Calculated properties

* TaIr (Pmma), W substituting for Ir (site 1 of 2), 1 in 12: HSE06 substitutional energy 1.95 eV
* GaAlTeS (P3m1), Bi substituting for Te, 1 in 9: MACE-MPA-0 (machine-learned potential) (remark: doubtful: it includes the strain energy of another functional's geometry) substitutional energy 1.00 eV
* tetragonal RbKMg2H6 (P4/mmm, No. 123), Ba at the K position, on 1 of 4 sublattice sites: optB86b-vdW (remark: doubtful: it includes the strain energy of another functional's geometry) substitutional energy -0.08 eV
* trigonal La9Al3O2 (P-3m1, No. 164), N at the O position, on 1 of 4 sublattice sites: r²SCAN substitutional energy 2.67 eV
* monoclinic Sb2AsS2 (C2/m, No. 12), Ca at the Sb position (3-fold site), on 1 of 12 sublattice sites: LDA (remark: doubtful: it includes the strain energy of another functional's geometry) substitutional energy -2.43 eV
* monoclinic SrP3 (C2/m, No. 12), Sn at the P position (site 2 of 4), on 1 of 24 sublattice sites: BEEF-vdW (remark: doubtful) substitutional energy 0.78 eV
* cubic YRh7 (Fm-3m, No. 225), Ru at the Rh position (next to 12 Rh), on 1 of 28 sublattice sites: optB88-vdW (remark: doubtful: it includes the strain energy of another functional's geometry) substitutional energy 0.06 eV
* monoclinic distrontium silicate, S at the O position (site 3 of 4), on 1 of 16 sublattice sites: SevenNet-l3i5 (machine-learned potential) substitutional energy 3.45 eV
* orthorhombic Sc2Pd5Al (Pbam, No. 55), Co at the Pd position (next to 2 Al, 7 Pd and 4 Sc), on 1 of 20 sublattice sites: MACE-MPA-0 (machine-learned potential) substitutional energy 1.37 eV
* La2C2N4O (C2/c), Sr substituting for La, 1 in 8: AM05 (remark: doubtful: it includes the strain energy of another functional's geometry) substitutional energy 2.78 eV
* hexagonal ZrNbAlC (P6_3mc, No. 186), Ge at the Al position, on 1 of 8 sublattice sites: HSE06 (remark: doubtful: it includes the strain energy of another functional's geometry) substitutional energy -0.23 eV
* rhombohedral In3AlSb4 (R3m, No. 160), P at the Sb position (site 4 of 4), on 1 of 16 sublattice sites: r2SCAN+D4 substitutional energy -0.08 eV